First-principles data

monoclinic HfO2 (space group P21/c), interstitial Au, charge +2, spin 1/2, about Ci symmetry, nucleus: Hf with 7 O at 2.04 to 2.22 Å, 2.99 Å from the atom with the most spin, mean of 2 alike by HSE06 hybrid DFT (remark: hardly checked against measurements for such a metal; this charge is never the stable one; the isotropic part lacks core polarization) => isotropic ¹⁷⁷Hf hyperfine coupling a -5.54 MHz, axial ¹⁷⁷Hf hyperfine coupling b (A∥ = a + 2b) -0.26 MHz